Hg5S3SeTe [R3m], -4.5% (0001) biaxial strain by Stillinger-Weber (force field) => energy relative to the unstrained cell 32.86 meV/atom, mean in-plane stress, positive in tension -4.490 GPa
Mo2NbN3 [P-6], -0.75% uniaxial strain along [0001] by MACE-MPA-0 (machine-learned potential) => energy relative to the unstrained cell 0.511 meV/atom, uniaxial stress, positive in tension -1.911 GPa
Pb2ZrTiO6 [Pmm2], (010) plane strained biaxially by +2.25%, remaining dimensions unchanged by DFT-LDA => energy relative to the unstrained cell 10.94 meV/atom, mean in-plane stress, positive in tension 5.464 GPa
MgZnGa4O8 [F-43m], +2.4% biaxial strain in the (110) plane by GFN1-xTB (tight binding) => energy relative to the unstrained cell 6.785 meV/atom, mean in-plane stress, positive in tension 3.888 GPa
Fe3CoNi8 [Pmmm], -1.2% biaxial strain in the (001) plane by MACE-MPA-0 (machine-learned potential) => energy relative to the unstrained cell 2.959 meV/atom, mean in-plane stress, positive in tension -3.652 GPa
Ti3VC2N2 [R-3m], +1.6% [0001] uniaxial strain, lateral dimensions fixed by PET-OMAD-S (machine-learned potential) => energy relative to the unstrained cell 3.362 meV/atom, uniaxial stress, positive in tension 7.138 GPa
PbSn4Se5 [I4/mmm], +2.4% axial strain in the [100] direction by PET-OMAD-S (machine-learned potential) => energy relative to the unstrained cell 1.716 meV/atom, uniaxial stress, positive in tension 0.863 GPa
IrCo2Cu2Al10 [P4mm], +2% (001) biaxial strain by PET-OMAD-S (machine-learned potential) => energy relative to the unstrained cell 7.344 meV/atom, mean in-plane stress, positive in tension 3.742 GPa
HfSiSe [P4/nmm], (001) plane strained biaxially by +2%, remaining dimensions unchanged by r²SCAN (remark: doubtful) => energy relative to the unstrained cell 13.43 meV/atom
HgZnSe2 [P3m1], +2.4% uniaxial strain along [1-100], other dimensions held by Stillinger-Weber (force field) => energy relative to the unstrained cell 4.463 meV/atom, uniaxial stress, positive in tension 2.329 GPa
HfZrNbN3 [Imm2], +0.8% (001) biaxial strain by PET-OMAD-S (machine-learned potential) => energy relative to the unstrained cell 2.227 meV/atom, mean in-plane stress, positive in tension 3.869 GPa
Os2Si3 [Pbcn], +1.5% (001) biaxial strain by PET-MAD-S 1.6 (machine-learned potential) => energy relative to the unstrained cell 7.654 meV/atom, mean in-plane stress, positive in tension 5.745 GPa
CoZn [P-6m2], +1.5% biaxial strain in the (0001) plane by CHGNet 0.3.0 (machine-learned potential) => energy relative to the unstrained cell 3.799 meV/atom, mean in-plane stress, positive in tension 3.195 GPa
CoNi2Si6 [I4/mmm], (110) plane strained biaxially by +1%, remaining dimensions unchanged by GFN1-xTB (tight binding) (remark: doubtful: it relaxed to a cell whose proportions differ from the given one's by over 8%) => energy relative to the unstrained cell 1.959 meV/atom, mean in-plane stress, positive in tension 2.039 GPa
TaNb2Ru3 [P4/mmm], -1.2% (100) biaxial strain by SevenNet-0 (machine-learned potential) => energy relative to the unstrained cell 0.221 meV/atom, mean in-plane stress, positive in tension -0.061 GPa
TaW2Mo [P2/m], +1% axial strain in the [010] direction by SevenNet-0 (machine-learned potential) => energy relative to the unstrained cell 0.717 meV/atom, uniaxial stress, positive in tension 1.401 GPa
GaAl3N4 [P3m1], -1% (0001) biaxial strain by GGA-PBE => energy relative to the unstrained cell 3.140 meV/atom, mean in-plane stress, positive in tension -4.499 GPa
LiGaCl4 [C2/m], -1.5% axial strain in the [010] direction by PBE+D3(BJ) => energy relative to the unstrained cell 1.044 meV/atom, uniaxial stress, positive in tension -1.001 GPa
Cs2PtC2 [P-3m1], +4.5% axial strain in the [0001] direction by GGA-PBEsol => energy relative to the unstrained cell 43.44 meV/atom, uniaxial stress, positive in tension 10.23 GPa
Zn2SSe [P-4m2], (001) plane strained biaxially by -2.4%, remaining dimensions unchanged by GGA-PBEsol => energy relative to the unstrained cell 12.93 meV/atom, mean in-plane stress, positive in tension -4.162 GPa
CsSc3Au2Te6 [C2/m], -0.75% axial strain in the [010] direction by SevenNet-0 (machine-learned potential) => energy relative to the unstrained cell 0.195 meV/atom, uniaxial stress, positive in tension -0.255 GPa
BeY3PS4 [P-43m], -4.5% biaxial strain in the (001) plane, other dimensions held by PET-MAD-S 1.6 (machine-learned potential) => energy relative to the unstrained cell 53.60 meV/atom, mean in-plane stress, positive in tension -9.259 GPa
24R-SiC, (0001) plane strained biaxially by +3%, remaining dimensions unchanged by MACE-MPA-0 (machine-learned potential) => energy relative to the unstrained cell 33.16 meV/atom, mean in-plane stress, positive in tension 15.72 GPa
PbZnSnSe4 [I-4], +1% axial strain in the [001] direction by GGA-PBEsol => energy relative to the unstrained cell 0.158 meV/atom, uniaxial stress, positive in tension 0.211 GPa